Calculated properties

Fe5Mn5B4Si2 (No. 8) by PET-OMat-S (machine-learned potential) → formation energy from the elements -0.41 eV atom⁻¹
Ir3TiO8 (No. 12) by SevenNet-l3i5 (machine-learned potential) → formation energy from the elements -1.31 eV atom⁻¹
Co6LiP4 (No. 187) by rSCAN (remark: doubtful: it includes the strain energy of another functional's geometry) → formation energy from the elements -0.59 eV atom⁻¹
Ni2In-type SnMg2 by RPBE (remark: doubtful: it includes the strain energy of another functional's geometry) → formation energy from the elements -0.09 eV atom⁻¹; vs measured: SnMg2 (antifluorite, Fm-3m): formation enthalpy = -76.57 kJ/mol, or -0.2645 eV/atom (300 K)
SnBi2SrO6 (No. 155) by PW91 (remark: doubtful: it includes the strain energy of another functional's geometry) → formation energy from the elements -1.48 eV atom⁻¹
AlAgK2Cl6 (No. 225) by PET-OMAD-S (machine-learned potential) → formation energy from the elements -1.52 eV atom⁻¹
Nb2HfBa3O9 (No. 123) by MACE-MPA-0 (machine-learned potential) → formation energy from the elements -3.11 eV atom⁻¹
TaPb2AlO6 (No. 25) by MACE-MPA-0 (machine-learned potential) → formation energy from the elements -2.35 eV atom⁻¹
GeGa2Se2Te2 (No. 166) by DFT (LDA) → formation energy from the elements -0.15 eV atom⁻¹
GeScSbSe2Te2 (No. 119) by DFT-PBEsol (remark: doubtful: it includes the strain energy of another functional's geometry) → formation energy from the elements -0.52 eV atom⁻¹
C3Si (No. 186) by PET-OMat-S (machine-learned potential) → formation energy from the elements 0.44 eV atom⁻¹
MoVTaO8 (No. 8) by r²SCAN+rVV10 (remark: doubtful: it includes the strain energy of another functional's geometry) → formation energy from the elements -2.51 eV atom⁻¹